crystal	symmetry	case	method	remark	result
OsAl	Pm-3m	antimony atom occupying an aluminum lattice site, element-rich limits at μi = μi(pure element) or where a vacancy formation energy reaches zero, other compounds neglected	RPBE on r²SCAN geometries	not checked against measurements	dissolution energy of Sb from bulk Sb (Os-rich) 1.18 eV; dissolution energy of Sb from bulk Sb (Al-rich) 1.90 eV
a-TeO2	-	reaction Te-O + NH3 → Te-NH2 + H-O of one molecule with one Te-O bond, one bond chosen as representative, 1.99 Å long, coordination 4 O at the attacked Te and 2 Te at the leaving O, angle at that O 123°	transition-state theory on r²SCAN+rVV10	not checked against measurements; a learned potential made the glass; other bonds change too; the attacked bond doesn't fully break; no tunnelling or back reaction	log₁₀ k_eff (effective rate per bond in s⁻¹, equilibrium with 1 bar gas, 400 °C) -7.9; log₁₀ k_eff (effective rate per bond in s⁻¹, equilibrium with 1 bar gas, 900 °C) -2.6